Simulation summary

DFT (PBEsol) run on tetragonal BaPbZr2O6 in I4mm finished: formation energy = -3.0 eV/atom
SCAN run on trigonal TiSiO4 in P-3m1 (remark: doubtful: it includes the strain energy of another functional's geometry) finished: formation energy = -3.1 eV/atom
SevenNet-0 (machine-learned potential) run on Ca6O4SeS in P-3m1 finished: formation energy = -2.5 eV/atom
r2SCAN+D3(BJ)-ATM run on trigonal CdZn3O4 in P3m1 finished: formation energy = -1.5 eV/atom
DFT (PBE) run on tetragonal RuIr2Co2 in I4/mmm (remark: doubtful: it includes the strain energy of another functional's geometry) finished: formation energy = 0.0 eV/atom
DFT (PBEsol) run on InAlAsSb in Pmm2 finished: formation energy = -0.2 eV/atom
PBE+D3(BJ) run on cubic GeS2 in Pa-3 finished: formation energy = -0.1 eV/atom [experiment: GeS2 (phase not stated): formation enthalpy -125.4 kJ/mol (298 K)]
MACE-MPA-0 (machine-learned potential) run on tetragonal Al2Sc5N7 in I-4m2 finished: formation energy = -1.5 eV/atom
DFT (LDA) run on tetragonal SnMgO2 in P4/nmm (remark: doubtful: it includes the strain energy of another functional's geometry) finished: formation energy = -2.0 eV/atom
PBE+rVV10L run on monoclinic Ge2CO6 in C2 (remark: doubtful: it includes the strain energy of another functional's geometry) finished: formation energy = -1.4 eV/atom
WC run on tetragonal BaSc2Si2 in P4mm (remark: doubtful: it includes the strain energy of another functional's geometry) finished: formation energy = -0.3 eV/atom
DFT (PBE) run on rhombohedral MnZrO3 in R3c finished: formation energy = -2.5 eV/atom
DFT (LDA) run on rhombohedral Hg2Zn5S6Te in R3m finished: formation energy = -0.6 eV/atom
DFT (PBEsol) run on orthorhombic GeHfO4 in Cmmm finished: formation energy = -2.6 eV/atom
DFT (LDA) run on orthorhombic BaLaAl2Ge2 in Pmm2 (remark: doubtful: it includes the strain energy of another functional's geometry) finished: formation energy = -0.6 eV/atom
DFT (PBEsol) run on rhombohedral ScInO3 in R32 finished: formation energy = -2.6 eV/atom